{"compound": "HgAl2Te4", "space_group": "I-4", "method": "r2SCAN+rVV10", "frequency of the lowest-lying optic mode at the zone centre [cm^-1]": 42, "highest optical phonon frequency for q → 0 including the nonanalytic term [cm^-1]": 337}
{"compound": "K2SrO2", "space_group": "Ibam", "method": "DFT-HSE06", "mean atomic volume [Å3/atom]": 22.9}
{"compound": "HfNiSi", "space_group": "Pnma", "method": "DFT-r2SCAN", "density [g/cm³]": 10.18, "energy relative to competing phases [meV/atom]": -44, "energy of cohesion [eV/atom]": 6.14, "electronic density of states at the Fermi level N(EF) [per eV per atom]": 0.12}
{"compound": "cotunnite-type CaH2", "method": "DFT-HSE06", "calculated bandgap [eV]": 4.05}